Simulation summary

(010)-oriented LaAsS3 surface [Pna2_1], S termination above 2 S, from the bulk band edges by r²SCAN => ionization energy 5.80 eV
(110)-oriented B1 SrS surface, SrS termination above SrS, from the bulk band edges by HSE => ionization energy 5.21 eV
(100)-oriented OsSbS surface [P2_1/c], Sb termination above Os, from the bulk band edges by r²SCAN => ionization energy 4.90 eV
manganese fluoride (MnF3) [C2/c], (10-1) facet, F termination above MnF, from the bulk band edges by r2SCAN+U => ionization energy 8.02 eV
YScN2 [P4/mmm], (110) surface, ending in YScN2 over YScN2, from the bulk band edges by HSE => ionization energy 3.72 eV
thorium nitride (Th3N4) [R-3m], (10-11) facet, N termination above Th, from the bulk band edges by r²SCAN => ionization energy 2.73 eV
(110)-oriented AgRh(SO4)2 surface [C2/m], half a layer of O termination above S, half a layer of O and 2 O, from the bulk band edges by HSE => ionization energy 9.75 eV
CoMnO3 [R-3], (01-12) surface, ending in O over O and Co, from the bulk band edges by r2SCAN+U => ionization energy 6.11 eV
barium strontium bismuth oxide (BaSr3Bi2O) [I4mm], (110) facet, half a layer of Sr termination above BaSrBi2O, from the bulk band edges by r2SCAN+rVV10 => ionization energy 2.51 eV
(010)-oriented MgCo2(PO4)2 surface [P2_1/c], CoO (out of CoO2) termination above PO, O (out of CoO2) and O, from the bulk band edges by r2SCAN+U => ionization energy 4.86 eV
(001)-oriented BaCuP2O7 surface [P-1], CuPO3 termination above O, from the bulk band edges by HSE => ionization energy 8.56 eV
(10-11)-oriented ordered Ga0.5Al1.5O3 surface [R-3], GaO termination above O, from the bulk band edges by r²SCAN => ionization energy 7.24 eV